First-principles data

GdZr7O15F (P1), temperature: 1000
functional: PET-OMat, by classical dynamics
average linear CTE (300–1000 K, MD with a universal MLIP): 11.8 ppm/°C